First-principles data

r2SCAN+rVV10 + transition-state theory with a kT/h prefactor gives an O vacancy near the interface of amorphous SiO2 on monolayer MoS2 (8.0 Å into the amorphous SiO2 from interface 1, total charge 0, reaction: Si-Si + a free H atom → Si• + H-Si, or a bridge of H) (remark: one path at one site in one model; may include a change elsewhere in the stack; not checked against measurements) a common logarithm of the zero-point-corrected back-reaction rate in s⁻¹ at 125 °C of -5.4 and a common logarithm of the zero-point-corrected back-reaction rate in s⁻¹ at 400 °C of 2.3.
r2SCAN + transition-state theory with a kT/h prefactor gives a dangling bond on a Si atom back-bonded to two Si atoms and one O atom near the HfO<sub>2</sub>/SiO<sub>2</sub>/Si(001) interface (model 2) (0.5 Å into the Si from interface 1, the upper (001) face of Si against SiO2, total charge 0, reaction: Si• + HF → Si-F + H) (remark: one path at one site in one model; the released atom ends up bonded, not free; not checked against measurements) a common logarithm of the zero-point-corrected back-reaction rate in s⁻¹ at 125 °C of -24.9 and a common logarithm of the zero-point-corrected back-reaction rate in s⁻¹ at 400 °C of -9.2.